DFT results

When ScRuNOF6 (Aea2) is calculated with BSE on r2SCAN, the linear dichroism in O K-edge XAS is 10.81 Mb and the BSE depth of the lowest-energy O K-edge XAS peak below the CBM is 3.4 eV.
We ran r2SCAN meta-GGA on a (120)-oriented surface of orthorhombic magnesium tin nitride and found that its surface energy σ is 1.75 J m-2.
When 2H-copper(I) ferrite is calculated with r2SCAN+U with independent particles and r2SCAN+U's gap, where absorption reaches 1 per μm (remark: by direct transitions alone, 0.10 eV above the indirect gap), the photon energy at which the absorption coefficient reaches 1 μm⁻¹ is 1.14 eV.
We ran r2SCAN meta-GGA on ZrTi2B4C (R-3m) and found that its formation energy per atom is -1.04 eV per atom.
When Ta9VO25 (I-4) is calculated with r2SCAN+U, the B0 is 186 GPa.
We ran r2SCAN+U on NiO2 (Fd-3m) and found that its calculated electronic band gap is 1.81 eV.
We ran strained cells' stresses (r2SCAN+D4) on CdSb2I2 (R-3m) (temperature: 900, bands: hse06, carriers: electrons, doping: 19) and found that its P-wave modulus (AMSET input) is 31 GPa.
We ran Boltzmann equation in PET-MAD, on a structure that the potential relaxed and DFT didn't on LaY2Sc3O9 (P63cm) (temperature: 300) and found that its Tr(κL)/3 at 300 K (BTE, ML interatomic potential) is 7.65 W m-1 K-1, its BTE-calculated κ_latt in the direction of easiest heat flow at 300 K (ML interatomic potential) is 8.28 W m-1 K-1, its MLIP-BTE phonon thermal conductivity at 300 K, minimised over all directions is 7.34 W m-1 K-1, its lattice thermal conductivity anisotropy ratio κ_max/κ_min at 300 K (BTE, machine-learned potential) is 1.13, its κL,avg (300 K, isotopically pure, BTE, MLIP) is 7.69 W m-1 K-1 and its avg. phonon linewidth/frequency (300 K, BTE, ML potential) is 2.23 %.
We ran revTPSS on iron monoaluminide (FeAl) (P213) and found that its crystal density is 5.49 g cm⁻³ and its Fermi-level density of states is 0.83 per eV per atom. Measurements on FeAl (Pm-3m) find a density of 5.56 g/cm³.
We ran r2SCAN meta-GGA on La4Ti3O12 (R-3) and found that its high-frequency dielectric constant ε∞ is 5.50, its frequency of the lowest Γ-point optical mode is 86 cm⁻¹, its maximum zone-center phonon frequency with LO-TO splitting is 756 cm⁻¹ and its average frequency ω_avg of the polar lattice vibrations is 131 cm⁻¹.
When CsRb2VTe4 (Pnma) is calculated with HSE06 hybrid DFT, the calculated minimum direct energy gap is 1.56 eV.
When LiLaPt2O4 (P42/mmc) (temperature: 300) is calculated with r2SCAN meta-GGA, the maximum directional lattice thermal conductivity at 300 K from the Boltzmann transport equation with r2SCAN is 16.01 W m-1 K-1, the isotopically pure average lattice thermal conductivity at 300 K (r2SCAN, BTE) is 9.70 W m-1 K-1, the four-phonon contribution to the total scattering rate of heat-carrying phonons at 300 K (BTE, r2SCAN) is 10.5 %, the cutoff MFP giving half of the total lattice thermal conductivity at 300 K by the BTE with the r2SCAN meta-GGA is 41.0 nm, the r2SCAN-BTE κl ∥ a at 300 K is 6.17 W m-1 K-1 and the lattice contribution to the thermal conductivity along b at 300 K (Boltzmann transport, r2SCAN meta-GGA) is 6.17 W m-1 K-1.
When Mg2ZnTeO6 (R3) (temperature: 300) is calculated with Boltzmann equation in PET-MAD, on a structure that the potential relaxed and DFT didn't, the Tr(κL)/3 at 300 K (BTE, ML interatomic potential) is 6.39 W m-1 K-1, the BTE-calculated κ_latt in the direction of easiest heat flow at 300 K (ML interatomic potential) is 7.05 W m-1 K-1, the MLIP-BTE phonon thermal conductivity at 300 K, minimised over all directions is 6.07 W m-1 K-1, the lattice thermal conductivity anisotropy ratio κ_max/κ_min at 300 K (BTE, machine-learned potential) is 1.16, the κL,avg (300 K, isotopically pure, BTE, MLIP) is 6.49 W m-1 K-1 and the avg. phonon linewidth/frequency (300 K, BTE, ML potential) is 1.79 %.
We ran r2SCAN meta-GGA on ZnBe2Se2S (Imm2) (temperature: 300) and found that its lattice thermal conductivity along [001] at 300 K obtained by solving the BTE with r2SCAN force constants is 22.90 W m-1 K-1.
When Hg5Zn7S12 (I-4) is calculated with r2SCANh, the high-frequency dielectric constant ε∞ is 6.22, the frequency of the lowest Γ-point optical mode is 29 cm⁻¹ and the maximum zone-center phonon frequency with LO-TO splitting is 337 cm⁻¹.
When Mg2InN (P-3m1) is calculated with DFT (PBEsol), the B0 is 65 GPa.